Calculations on monoclinic CsZnSnBr<sub>5</sub> (C2/c) with r2SCAN+rVV10 yield a size of the Zn NMR quadrupolar coupling C<sub>Q</sub> of 3.99 MHz, a highest nuclear quadrupole resonance frequency of zinc of 1.20 MHz, an EFG V<sub>zz</sub> (Sn) of -10.7 ×10²¹ V/m² and an asymmetry parameter of the electric field gradient at Sn of 0.24.
With r2SCAN+rVV10, we obtain for rhombohedral Sr<sub>3</sub>P (R-3m) a reflectivity (450 nm) of 18 %, a reflectivity (550 nm) of 29 %, a reflectivity (633 nm) of 28 % and a reflectivity (650 nm) of 31 %.